compound, symmetry, system, theory, remark, γ_surf [J m-2], measured
AuIn4, C2/m, "(100) facet, thickness t = 12.1 Å", PBEsol, -, 0.53, -
AlBP2, C2/m, "(100) facet, thickness t = 17.7 Å", r2SCAN, -, 0.85, -
titanium mononitride, -, "(001) facet, thickness t = 12.6 Å", PBEsol, -, 1.47, -
baddeleyite-type titania, P2_1/c, "(010) facet, thickness t = 7.3 Å", PBE, doubtful: it includes the strain energy of another functional's geometry, 1.63, "TiO2 (rutile, P42/mnm): mean surface energy = 2.2 J/m² (surface enthalpy)"
AuAg, Pmmn, "(010) surface, 12.1 Å film", SevenNet-0 (machine-learned potential), -, 0.86, -
CuAu-type LiBi, -, "(110) facet, thickness t = 4.7 Å", WC, doubtful: it includes the strain energy of another functional's geometry, 0.46, -
B1 scandium mononitride, -, "(001) facet, thickness t = 8.9 Å", SevenNet-0 (machine-learned potential), -, 1.12, -
ordered InP0.4As0.4Sb0.2, I-4m2, "(100) facet, thickness t = 4.3 Å", PBE, doubtful: it includes the strain energy of another functional's geometry, 0.40, -
tungsten carbide, Cmcm, "(001) facet, thickness t = 4.5 Å", PET-OMAD-S (machine-learned potential), -, 3.57, WC (P-6m2): mean surface energy = 2.8 J/m²
Fe3Co2Al, P4/mmm, "(110) facet, thickness t = 5.9 Å", EAM (force field), -, 1.63, -
In3PSb2, P3m1, "(11-20) facet, thickness t = 6.8 Å", PBE+D3, doubtful: it includes the strain energy of another functional's geometry, 0.53, -
epsilon-Au3In, -, "(100) facet, thickness t = 7.1 Å", PBEsol, -, 0.85, -